Calculated properties

amorphous SiO2 with 4.1 Si-CH3 groups/nm², C atom (in C4H8O; bonded to 2 H and 2 C; one of 2 alike) of reacted butanal (turned into C5H11O (with CH3 from the slab, on Si)), at a coverage of 0.69/nm²
functional: r2SCAN ΔSCF on r2SCAN+rVV10 geometries
remark: its lab check passed, but had no case like this; one small patch, and a learned potential made the glass; other products may be lower
C 1s core ionization energy (relative to the vacuum level of the surface with no adsorbate, calibrated using one experimental peak): 289.40 eV